gaseous Co(CO)2(NO)(NH3) was studied in PBE0-D3(BJ), where its permanent dipole moment equals 5.36 D, its highest occupied molecular orbital (HOMO) energy equals -5.91 eV, its calculated H-L gap equals 4.35 eV, its ZPE equals 163.9 kJ/mol, its molar entropy under standard conditions of pressure, 298 K equals 420 J/(mol K) and its harmonic frequency of the mode with the highest IR intensity equals 2083 cm-1. Within DFT-HSE06, Hg on Si's site in 4H-SiC in P63mc (in its lowest form at each charge) (remark: not checked against measurements) is found to have a relaxation volume (charge state -2, electron reservoir at the VBM) of 12.1 Å³, a relaxation volume (charge state -2, electron reservoir at the CBM) of 11.4 Å³, a dE_f/dε_∥ ((001) biaxial strain, tension positive, charge state -2, E_F = E_VBM) of -247 meV/% and a ∂E_form/∂ε for [100] uniaxial loading with free lateral relaxation, tensile strain positive, charge -2, Fermi energy at the VBM of -98 meV/%. Ta((CH3)3CNH2)(NH) adsorbed on N-terminated ε-TaN(10-11) was studied in rev-vdW-DF2 (remark: this method missed its lab check), where its formation energy ΔE_f with respect to solid tantalum and gaseous CH4, NH3 and H2 equals 0.30 eV. An O atom (bonded to 2 Ga and 1 Zn; 3.62 Å from the defect) at an O vacancy (charge +2; the missing O was bonded to 2 Ga and 2 Zn; nearest metals Ga at 2.5 Å, Zn at 2.6 Å, Zn at 3.0 Å, Ga at 3.1 Å and Zn at 3.1 Å) in amorphous Ga-Zn oxide (Ga:Zn = 1:1) was studied in DFT-r2SCAN (remark: such values missed their lab check; a learned potential made the glass), where its ¹⁷O quadrupolar coupling constant C_Q equals 6.88 MHz and its EFG asymmetry parameter η equals 0.48. Within r²SCAN+rVV10, the 180° domain wall on (21-30) in wurtzite CuBr (an IDB* with a kink every 2½ cells, whose step moves those kinks, at +3% biaxial strain across the polar axis) (remark: not checked against measurements; small changes of the gap are unreliable) is found to have a calculated band-gap energy (of a single domain, on the supercell's k-mesh) of 0.9 eV, a calculated band-gap energy (with the walls, on the supercell's k-mesh) of 0.9 eV, a VBM energy measured from the VBM of a single domain of -0.04 eV and a conduction band offset relative to a single domain of -0.03 eV. Within binary-encounter-Bethe (BEB) theory on Hartree-Fock orbitals with an ωB97M-V threshold, gaseous HNEtMe (name: ethylmethylamine) (remark: not checked against measurements) is found to have a total ionisation cross section σ_ion for 70 eV electrons of 10.8 Å², a total ionisation cross section σ_ion for 100 eV electrons of 10.6 Å², a total ionisation cross section σ_ion for 200 eV electrons of 8.44 Å², a total ionisation cross section σ_ion for 500 eV electrons of 4.96 Å² and a total ionisation cross section σ_ion for 1000 eV electrons of 3.00 Å². The initial uptake of MoF6 with no inhibitor on wurtzite CoO(0001) with 5.7 bridging OH per nm² (a model of cobalt's native oxide) versus amorphous Si3N4 with 4.3 NH2 and 4.3 NH per nm² (precursor partial pressure 10 Pa) was studied in transition-state theory on optB88-vdW//r²SCAN+rVV10 (no better than guessing on published processes) (remark: r2SCAN+rVV10 missed its lab check on sticking probabilities; first steps on ideal surfaces, not a film's selectivity; one patch of a glass that a learned potential made; the slab has a lower form; this approach missed its lab check on selectivity; this method nearly closes the oxide's gap; uptake on oxidised Co may be too high), where its lg of the uptake rate on surface-oxidised Co relative to that on Si3N4, at 250 °C equals 0.5 and its lg of the uptake rate on surface-oxidised Co relative to that on Si3N4, at 400 °C equals 1.8. perovskite (SrTiO3)_4 containing 3 substitutional Ba at Sr positions (lowest-energy configuration found, zero stress, space group Pm, pseudocubic axes with a ≤ b ≤ c) was studied in r²SCAN+rVV10 (remark: this method missed its lab check; a lower form of the perovskite cell exists; the cell is polar, so this may be a frozen ferroelectric's response; omits the quantum motion that keeps real SrTiO3 non-polar), where its soft-mode frequency along the a axis equals 167 cm-1, its wavenumber of the soft transverse optical phonon polarised along b equals 168 cm-1, its soft-mode frequency along the c axis equals 168 cm-1, its proportion of the ionic dielectric response along a arising from the soft phonon equals 0.46, its ratio of the soft-mode dielectric strength to the ionic permittivity along b equals 0.20 and its fraction of the c-axis ionic permittivity due to the soft mode equals 0.20. Within DFT-r2SCAN, a substitutional Ta atom (Ta(Ag)) in fcc Ag (remark: the same calculation in PBEsol missed its lab check) is found to have a triply degenerate eigenvalue of the elastic dipole tensor (> 0 for dilatation of the crystal) of 0.2 eV. Within rev-vdW-DF2, *CCCCC → *CCC + *C2 on the Si-terminated (10-12) facet of TaSi2 (remark: this method missed its lab check; the surface itself rearranges) is found to have an intrinsic activation energy of the surface step, from the adsorbed reactant of 0.90 eV. The reaction Zr(NMe2)4 → Zr(NMe2)3* + NMe2* (Zr(NMe2)4 = tetrakis(dimethylamido)zirconium) at a full inhibitor layer of acetylacetone (enol) (bound by Hacac → C5H7O2* + ½ H2; 2.7 per nm²) on W(110) (clean surface) (supercell area of 1.48 nm²) was studied in rev-vdW-DF2//r²SCAN+rVV10 (remark: not checked against measurements; the inhibitors move aside, over an unknown barrier), where its ΔE_rxn (separated reactants → adsorbed products) equals 1.54 eV. Within PBE0-D3(BJ), gaseous LaCp2(SMe) is found to have a permanent dipole moment of 2.14 D, a highest occupied molecular orbital (HOMO) energy of -5.97 eV, a calculated H-L gap of 4.48 eV, a ZPE of 538.1 kJ/mol, a molar entropy under standard conditions of pressure, 298 K of 517 J/(mol K) and a harmonic frequency of the mode with the highest IR intensity of 788 cm-1. Within LAK on r²SCAN geometries, an In atom (bonded to 5 O; 2.79 Å from the defect) at interstitial H (charge -1; as H on metal; nearest metals In at 1.9 Å, In at 2.1 Å, In at 2.8 Å, In at 2.8 Å and Zn at 2.9 Å) in low-density amorphous structure of InGaZnO4 at 4.75 grams per cubic centimetre (remark: such values missed their lab check, which had only other elements; a learned potential made the glass; the structure isn't a minimum in HSE06; usually not the lowest form at this charge; the sign means little, as η is near 1) is found to have a ¹¹⁵In C_Q of -142 MHz. Within RPBE, a single Ru adatom on one layer of pseudomorphic W on Ta(110) (remark: the same calculation in r2SCAN+rVV10 missed its lab check on metal adatoms; the added element's arrangement is assumed) is found to have an energy of adsorption from the free atom (negative for stable adsorption) of -5.979 eV. An O atom (bonded to 2 Ge at 1.76 to 1.79 Å with an angle of 126°; 0.3 Å into the Ge from the interface) in a stack of GeO2/Ge(001) system with nitrogen incorporation was studied in HSE06 ΔSCF (remark: atoms' shifts narrowly missed their lab check; one small model of the interface; includes this model's interface dipole), where its E_B − ⟨E_B⟩ for O 1s (average taken inside the amorphous GeO2) equals -0.69 eV. Within transition-state theory on optB88-vdW//r²SCAN+rVV10, bis(cyclopentadienyl)ruthenium adsorbed on a full inhibitor layer of ethanol (bound by EtOH → C2H5O* + ½ H2; 4.7 per nm²), less one molecule per cell, on Cu(111) (clean surface) (in-plane cell area 1.48 nm², pressure of the gas 10 Pa) (remark: not checked against measurements; with estimated vibrations) is found to have a log10 θ_eq of the intact molecule at 250 °C, neglecting reactions of -5.9. LaScO3 with the perovskite structure ((111)-oriented film under +2% biaxial strain, space group P21/c, pseudocubic setting with a ≤ b ≤ c) was studied in DFT-PBEsol (remark: not checked against measurements), where its a equals 4.045 angstrom, its b-axis lattice constant equals 4.045 angstrom, its unit-cell edge length c equals 4.076 angstrom, its V/f.u. equals 66.64 Å³, its average cation–anion–cation bond angle between linked octahedra equals 147.7 degrees and its largest departure of a unit-cell angle from 90° equals 1.8 degrees. MoO2Cl2 adsorbed on bare wurtzite ZnO(10-10) (coverage 0.75 per nm², intact) was studied in RPBE-D3//r²SCAN+rVV10 (remark: not checked against measurements; partly dissociated, with a bond stretched by over 18%; at best metastable, as a reacted form is lower in r2SCAN+rVV10), where its adsorption energy (negative if bound) equals -2.76 eV. gaseous Sr(acnac)2 (acnac: 4-methylamino-3-penten-2-onato) was studied in PBE0-D3(BJ), where its permanent dipole moment equals 1.61 D, its highest occupied molecular orbital (HOMO) energy equals -5.54 eV, its calculated H-L gap equals 4.82 eV, its ZPE equals 797.8 kJ/mol, its molar entropy under standard conditions of pressure, 298 K equals 647 J/(mol K) and its harmonic frequency of the mode with the highest IR intensity equals 1565 cm-1. Within rev-vdW-DF2, an ordered monolayer of the thiol C18H38S (R-SH → RS* + H*, R = octadecyl, H* on a surface anion) on bare rutile SnO2(110) (3.11 × 10¹⁴ molecules/cm², 2 per cell) (remark: this kind of calculation missed its lab check; sensitive to the slab's thickness; such changes were mostly too negative) is found to have a work function shift ΔΦ on coating (vacuum-level step, excluding band bending) of -1.37 eV. An ordered monolayer of the phosphonic acid C10H6F17O3P (R-PO(OH)2 → RPO3H* + H*, R = 1H,1H,2H,2H-perfluorodecyl, H* on a surface anion) on pristine α-Al2O3(0001) (2.56 × 10¹⁴ molecules/cm², 1 per cell) was studied in rev-vdW-DF2 (remark: this kind of calculation missed its lab check; such tilts were far too large; protons moved, so the layer isn't quite the equation's product; includes a rearrangement of the surface), where its chain tilt angle from the surface normal equals 51 degrees. The reaction N-H* + WF6 → N-WF5* + HF at a full inhibitor layer of acetylacetone (enol) (bound by Hacac + NH2* → C5H7O2* + NH3; 3.4 per nm²) on amorphous Si3N4, surface groups: 4.3 NH2/nm² + 4.3 NH/nm² (supercell area of 1.16 nm²) was studied in rev-vdW-DF2//r²SCAN+rVV10 (remark: not checked against measurements; a structure isn't fully relaxed; from a constrained structure, not a true saddle; its edge-sharing tetrahedra may be unusually reactive; one patch of a glass that a learned potential made; the slab has a lower form), where its TS energy relative to separated reactants equals 3.53 eV and its E_TS(inhibited) − E_TS(uninhibited), each at its best site equals 3.85 eV. MgZn2-type Cu2Cd was studied in DFT-HSE06 (remark: not checked against measurements), where its Sharvin conductance per unit area through the (0001) plane equals 0.674 ×10¹⁵ S/m², its Sharvin conductance per unit area through the (10-10) plane equals 0.837 ×10¹⁵ S/m², its Sharvin conductance per unit area through the (11-20) plane equals 0.861 ×10¹⁵ S/m², its Sharvin conductance per unit area through the (10-11) plane equals 0.816 ×10¹⁵ S/m² and its direction-averaged specific Sharvin conductance equals 0.804 ×10¹⁵ S/m². the first transition state in the aqueous cleavage of the Si-Si bond of SiH(OH)-Si on an edge of a ten-atom cage cut from silicon and capped with H, as on a (100) face (a cluster model of silicon) by F⁻ (3 further explicit waters, etchant at 1 mol/L, associative path; at this point: Si-F forms) was studied in B3LYP-D4/C-PCM, where its internuclear distance of the scissile Si–Si bond to the leaving group equals 2.344 angstrom, its imaginary frequency magnitude equals 84 cm-1, its length of the partially formed Si-F bond equals 2.365 angstrom and its angle between the incoming and leaving groups at the reaction center equals 81 degrees. Within RPBE//r²SCAN+rVV10, the reaction Ru(chd)(CO)3 → C9H7O3Ru* + H* (by C-H scission, on the surface's metal atoms; Ru(chd)(CO)3 = tricarbonyl(1,3-cyclohexadiene)ruthenium) on clean TiN(100) surface (supercell area of 1.16 nm²) (remark: r2SCAN+rVV10 missed its lab check on barriers; a higher saddle may lie on the way) is found to have an E_a from the adsorbed state of 1.22 eV and a TS energy relative to separated reactants of 1.90 eV. charge-compensated Al/Sc co-doped polar orthorhombic Hf0.5Zr0.5O2 (Pca2_1) with Al on 6.25% and Sc on 6.25% of cation sites and vacancies on 3.12% of O sites (zero external stress, random alloy modelled by one Hf14Zr14Al2Sc2O62 SQS) was studied in r²SCAN+rVV10 (remark: not checked against measurements; a more distorted form of the stress-free polar phase is lower; uncertain, as one strain is very soft), where its arithmetic mean of the Voigt and Reuss bulk moduli equals 192 GPa and its Hill-averaged shear modulus equals 84 GPa. Within r²SCAN+rVV10, PbTiO3 with the perovskite structure (pseudomorphic (001) layer, equibiaxial strain -1%, crystal symmetry P4mm, pseudocubic axis convention a ≤ b) (remark: not checked against measurements; functionals give different space groups) is found to have an a of 3.946 angstrom, a b-axis lattice constant of 3.946 angstrom, a unit-cell edge length c of 4.056 angstrom, a V/f.u. of 63.17 Å³ and an average cation–anion–cation bond angle between linked octahedra of 169.1 degrees. The reaction Cl* + H* → HCl(g) (recombinative desorption) at neighbouring atoms of two dimers in one row (Si-Cl and Si-H) on otherwise uncovered Si(001)-2×1 surface, one Ge atom buried just below the reacting site (surface supercell of 2.36 nm²) was studied in RPBE//r²SCAN+rVV10 (remark: r2SCAN+rVV10 missed its lab check on barriers; no saddle was found), where its E_act equals 2.03 eV. Within DD-PBE0 on r²SCAN geometries, an extra Ba atom in organosilicate glass (SiCOH) with one methyl group to each Si (total charge +2, sample mean over the set of cells) (remark: not checked against measurements; the glass is a bond-switching model; a saddle is unconfirmed) is found to have an E_m for migration 10 Å away from the lowest-energy site of 1.34 eV. Within DFT-HSE06, regular O atom near the a-Al2O3/a-InGa3Zn2O8 interface (0.8 Å into the amorphous InGa3Zn2O8 from interface 2, total charge +1, reaction: O-H → H on another O, sought towards the channel's middle) (remark: one path at one site in one model; an end point may not be fully relaxed; the path dips below its start; the reactants have a lower arrangement; not checked against measurements) is found to have a total-energy change from initial to final state of -0.35 eV. Within DFT-r2SCAN, an In atom (bonded to 5 O; to 6 O without the defect; 2.45 Å from the defect) at an O vacancy (charge +2; the missing O was bonded to 3 In and 1 Zn; nearest metals In at 2.5 Å, In at 2.5 Å, In at 2.6 Å, Zn at 2.7 Å and In at 3.3 Å) in In-Ga-Zn oxide (amorphous, 10:1:1 metal atomic ratio) (remark: not checked against measurements; a learned potential made the glass; without the cell's charged background, about 0.2 eV higher per unit of positive charge; with the core hole its sign may differ) is found to have an initial-state In 1s binding energy relative to the average for indium in the defect-free film of -0.02 eV and an initial-state indium 1s core-electron binding energy minus that of the same atom without the defect of 0.20 eV. Within DFT (LDA), a perovskite (SrTiO3)_4 cell with Sc occupying 1 and Ta occupying 1 of the Ti positions (most stable configuration found, fully relaxed, P1 symmetry, pseudocubic a ≤ b ≤ c) (remark: not checked against measurements) is found to have an a of 3.898 angstrom, a b-axis lattice constant of 3.904 angstrom, a unit-cell edge length c of 3.944 angstrom, a V/f.u. of 60.03 Å³, an average cation–anion–cation bond angle between linked octahedra of 166.0 degrees and a largest departure of a unit-cell angle from 90° of 0.2 degrees.